When a Ga atom (neighbours O at 1.85, 1.85, 1.86 and 1.93 Å; nearest metal Ga at 3.02 Å; 2.45 Å from the defect) at interstitial H (charge +1; as a hydroxyl; nearest metals Ga at 2.5 Å, Zn at 2.7 Å, In at 2.9 Å, Ga at 3.0 Å and In at 3.0 Å) in amorphous InGaZnO4 of low density (5.24 g/cm³) is calculated with HSE06 on r2SCAN geometries (remark: such values missed their lab check; a learned potential made the glass), the nuclear quadrupole coupling constant C_Q of ⁷¹Ga is 21.5 MHz and the η (EFG) is 0.46.